compound  space group  system  theory  remark  result
carbon  P6_3/mmc  graphitic structure, in shear on (10-10) along [-12-10], other stresses relaxed  r2SCAN+rVV10  not checked against measurements; approximate; only a few wavevectors were tested  true stress at the onset of the first instability (elastic) 4.50 GPa; γ_eng at first instability 0.98 %
pentatitanium trisilicide  P6_3/mcm  Mn5Si3-type structure, in tension along [0001], other stresses relaxed  DFT-r2SCAN  not checked against measurements; run without spin, though a magnetic state lies lower at the highest stress; approximate; only a few wavevectors were tested  true stress at the onset of the first instability (elastic) 19.1 GPa; tensile engineering strain at first instability 9.8 %